solid Dy(iPr-guan)3, molecular crystal in the P-1 structure, primitive cell of 2 formula units by rev-vdW-DF2 (remark: this method missed its lab check on differences between like compounds; this functional's sublimation energies depend on the pseudopotentials) => vibrationless sublimation energy Δ_subE at 0 K 151.0 kJ/mol, solid-to-gas enthalpy change at 298 K 147.7 kJ/mol, energy cost of breaking up the lattice into free molecules without geometry relaxation 160.7 kJ/mol, ΔE_intra (crystal conformation → relaxed gas-phase conformation) -9.7 kJ/mol
Pt on Hf(0001) in pseudomorphic registry by RPBE (remark: the same calculation in r2SCAN+rVV10 missed its lab check on wetting; the slab's magnetism may be an artefact) => energy cost per film atom of growing monolayer 1 from strain-free bulk metal (negative when wetting is favoured) -1.42 eV, film growth energy per atom for monolayer 2, referenced to the relaxed bulk metal 0.90 eV, film growth energy per atom for monolayer 3, referenced to the relaxed bulk metal 0.44 eV, difference in surface energy between the 1 ML-covered and clean substrate, film atoms referenced to the bulk metal -2.52 J/m², mean adatom binding energy in the first ML, gas-phase atom reference (positive = bound) 6.25 eV, burial energy per atom of the first monolayer, below the substrate's top layer 0.30 eV
Nb on Au(100) in pseudomorphic registry by RPBE (remark: the same calculation in r2SCAN+rVV10 missed its lab check on wetting) => energy cost per film atom of growing monolayer 1 from strain-free bulk metal (negative when wetting is favoured) 1.00 eV, difference in surface energy between the 1 ML-covered and clean substrate, film atoms referenced to the bulk metal 1.82 J/m², mean adatom binding energy in the first ML, gas-phase atom reference (positive = bound) 5.38 eV, burial energy per atom of the first monolayer, below the substrate's top layer -1.34 eV
amorphous SiO2 with 4.1 OH per nm², tetrakis(dimethylamido)hafnium adsorbed on a full inhibitor layer of acetic acid (bound by AcOH + OH* → C2H3O2* + H2O; 3.4 per nm²), less one molecule per cell,, 1.45 nm² cell by optB88-vdW//r2SCAN+rVV10 (remark: not checked against measurements; one patch of a glass that a learned potential made; the slab has a lower form) => molecular adsorption energy (negative if bound) -1.18 eV
H2O adsorbed on Ru/Si-terminated CsCl-type RuSi(110) by rev-vdW-DF2 => ΔE_ZPE,ads 0.07 eV, adsorbate net charge from Bader charge analysis 0.03 e, work function shift on adsorption at 1 adsorbate per 0.97 nm² -0.57 eV, highest harmonic wavenumber of the adsorbate 3661 cm^-1
4-atom Rh cluster on the β-Si3N4(10-10) surface terminated by 4.5 NH2 and 4.5 NH per nm², lowest-lying isomer found, unreacted with the support by r2SCAN+rVV10 (remark: this method missed its lab check; an atom lies within the surface; may include a change of the surface itself; the program warned about an electronic state) => E_(N−1) + E_1 − E_N (adsorbed clusters and isolated adatom) 2.33 eV
amorphous In-Ga oxide (In:Ga = 1:2), Ga atom (bonded to 4 O; 3.79 Å from the defect) at interstitial H (charge -1; as H on metal; nearest metals In at 1.8 Å, In at 2.0 Å, Ga at 2.8 Å, In at 3.0 Å and In at 3.6 Å) by HSE06 on r2SCAN geometries (remark: such values missed their lab check; a learned potential made the glass; usually not the lowest form at this charge; includes a lasting rearrangement of the glass) => ⁷¹Ga C_Q 19.8 MHz
gas-phase dissociative electron attachment e⁻ + LiMe → Li + CH3⁻ by ωB97M-V//ωB97X-D3(BJ) (remark: not checked against measurements) => thermochemical threshold at 0 K 2.07 eV